Computed values

crystal	system	method	remark	result
gas-phase reaction Sn(NiPr2)4 → Sn(NHiPr)(NiPr2)3 + propene	-	ωB97M(2)//PBE0-D3(BJ)	not checked against measurements	heat of reaction at 298 K (ΔH, negative if exothermic) 27.7 kJ mol⁻¹
gas-phase oxidative addition Rh(C2H4)Cp + NH3 → RhH(C2H4)(NH2)Cp	-	PBE0-D3(BJ)//ωB97X-D3(BJ)	the same calculation in ωB97M-V missed its lab check on transition metals' reaction enthalpies	heat of reaction ΔH at 298 K -7.3 kJ mol⁻¹
homogeneous gas reaction in which AlH(CH3)2 and Si2H6 swap ligands to yield AlH2(CH3) and CH3SiH2SiH3	-	r²SCAN-D4//ωB97X-D3(BJ)	not checked against measurements	heat of reaction ΔH at 298 K 6.7 kJ mol⁻¹
gas-phase reaction AlEt2Cl + H2O → AlEtCl(OH) + C2H6	-	r²SCAN-D4//PBE0-D3(BJ)	not checked against measurements	heat of reaction at 298 K (ΔH, negative if exothermic) -150.0 kJ mol⁻¹
the gas-phase reaction SeH(NEt2) → SeH2 + EtN=CHMe	-	PBE0-D3(BJ)	not checked against measurements	heat of reaction at 298 K (ΔH, negative if exothermic) 8.6 kJ mol⁻¹; ΔrS(298 K, 1 bar) 172 J/(mol K)
gas-phase reaction AsCl3 + NH3 → AsCl2(NH2) + HCl	-	r²SCAN-D4//PBE0-D3(BJ)	not checked against measurements	heat of reaction at 298 K (ΔH, negative if exothermic) 37.1 kJ mol⁻¹
gas-phase reaction ZnH(NHtBu) → ZnH(NH2) + Me2C=CH2	-	PBE0-D3(BJ)	not checked against measurements	heat of reaction at 298 K (ΔH, negative if exothermic) 66.8 kJ mol⁻¹; ΔrS(298 K, 1 bar) 172 J/(mol K)
gas-phase reaction AlH2(Me-amd) → AlH2 + Me-amd	Me-amd: N,N'-dimethylacetamidinate	CCSD(T)//PBE0-D3(BJ)	not checked against measurements; the program warned about an electronic state	ΔH_rxn at 298 K 519.7 kJ mol⁻¹
the gas-phase reaction CH3CH2CCH → CH3CHCCH + H	-	rev-vdW-DF2//PBE0-D3(BJ)	not checked against measurements	ΔH_rxn at 298 K 352.0 kJ mol⁻¹
gas-phase reaction Zr(MeCp)(NMe2)3 → Zr(MeCp)H(NMe2)2 + MeN=CH2	-	ωB97M-V//PBE0-D3(BJ)	not checked against measurements	heat of reaction at 298 K (ΔH, negative if exothermic) 175.6 kJ mol⁻¹; free energy change ΔG for the reaction at 298 K, 1 bar 126 kJ mol⁻¹; free energy change ΔG for the reaction at 500 K, 1 bar 89 kJ mol⁻¹; free energy change ΔG for the reaction at 700 K, 1 bar 53 kJ mol⁻¹
gas-phase reaction MoOCl4 + SiH(OSiH3)3 → MoO(Si(OSiH3)3)Cl3 + HCl	second reactant: a molecular model of a hydride; surface modeled: silica	ωB97M-V//ωB97X-D3(BJ)	not checked against measurements; a species has a lower, rearranged form	heat of reaction ΔH at 298 K 7.0 kJ mol⁻¹; ΔrG(100 °C, 1 bar) 19.7 kJ mol⁻¹; ΔrG(200 °C, 1 bar) 22.9 kJ mol⁻¹; ΔrG(300 °C, 1 bar) 25.9 kJ mol⁻¹; ΔrG(400 °C, 1 bar) 28.8 kJ mol⁻¹
gas-phase reaction Al(MeCp)I2 → AlI2 + MeCp	-	rev-vdW-DF2//PBE0-D3(BJ)	not checked against measurements	ΔH_rxn at 298 K 282.8 kJ mol⁻¹